DFT results

We ran r2SCAN on rhombohedral lithium lead chloride (LiPbCl3) (space group R3c, rhombohedral) and found that its theoretical band gap is 4.45 eV. We ran HSE06 on triclinic chromium vanadium molybdenum oxide (CrVMoO7) (space group P-1, triclinic) and found that its theoretical band gap is 3.89 eV.